Within HSE06 on r2SCAN+rVV10 geometries, rock salt Al0.83Sc0.17N with Gd on 2.08% of the cation sites (stress-free, one quasi-random Al39Sc8GdN48 cell) (remark: this method missed its lab check; 4f levels left out) is found to have a theoretical VBM–CBM gap (counting any defect levels) of 2.99 eV. perovskite SrZrO3 ((001) film at +2% biaxial strain, space group Pnma) was studied in r2SCAN+rVV10 (remark: not checked against measurements), where its theoretical VBM–CBM gap equals 4.18 eV. Within HSE06 on r2SCAN+rVV10 geometries, wurtzite AlN with In on 33.3% of the cation sites ((0001) film at +2% biaxial strain, one quasi-random Al32In16N48 cell) (remark: this method missed its lab check) is found to have a theoretical VBM–CBM gap (counting any defect levels) of 3.04 eV. monoclinic HfO2, space group P21/c, with Ti substituted on 6.25% of the cation sublattice (clamped to the polar phase's (111) plane at -3% biaxial strain, in its own lowest orientation, one quasi-random Hf30Ti2O64 cell) was studied in r2SCAN+rVV10 (remark: not checked against measurements; the monoclinic phase is strongly distorted), where its theoretical VBM–CBM gap (counting any defect levels) equals 3.69 eV. In,Ta-codoped polar orthorhombic Hf0.5Zr0.5O2 (Pca2₁) with 12.5% In and 12.5% Ta on the cation sites (stress-free, one quasi-random Hf12Zr12In4Ta4O64 cell) was studied in HSE (remark: not checked against measurements), where its theoretical VBM–CBM gap (counting any defect levels) equals 5.28 eV. Within HSE06 on r2SCAN+rVV10 geometries, ZnO in the wurtzite structure with 4.17% of its O atoms removed without charge compensation (stress-free, Zn48O46 cell, uniform polarization reversal through the layered hexagonal structure) is found to have a theoretical VBM–CBM gap (at the transition state) of 2.38 eV. Within r2SCAN+rVV10, monoclinic (P21/c) HfO2 with Al on 6.25% of the cation sites and V on 6.25% of the cation sites (stress-free, one quasi-random Hf28Al2V2O64 cell) (remark: not checked against measurements) is found to have a theoretical VBM–CBM gap (counting any defect levels) of 2.12 eV. 4-layer MoS2 with AbA BcB AbA BcB stacking (sites lettered from the bottom, anions in capitals) was studied in LDA (remark: not checked against measurements), where its theoretical VBM–CBM gap equals 0.86 eV.